First-principles data

formula, space group, method, result
ScHfIr4Si2, Amm2, DFT-r2SCAN, imaginary part of the interband dielectric function at 3 eV 15; imaginary part of the interband dielectric function at 5 eV 8.9
LiLa2PtO6, P21/c, DFT-r2SCAN, nearest-neighbour bond length d(Pt–O) 1.97 angstrom; nearest-neighbour bond length d(Li–O) 2.05 angstrom; nearest-neighbour bond length d(La–O) 2.42 angstrom
GaZn₃Ir₄, "I4/mmm, #139", DFT-r2SCAN, ΔHf -0.30 eV/atom
OsK₂Cs₂O₄, "C2/m, #12", DFT-r2SCAN, hole eff. mass (b direction) 6.1 mₑ; effective mass of holes at an angle of 24° to [101] 11 mₑ